With r2SCAN+rVV10, we obtain for MoO2Cl2 adsorbed on a full inhibitor layer of ethanol (bound by EtOH + OH* → C2H5O* + H2O; 3.4 per nm²) on a-SiO2 (4.1 OH/nm²) (1.45 nm² cell) (remark: not checked against measurements; one patch of a glass that a learned potential made; the slab has a lower form) an energy of molecular adsorption, with negative values meaning bound of -0.57 eV.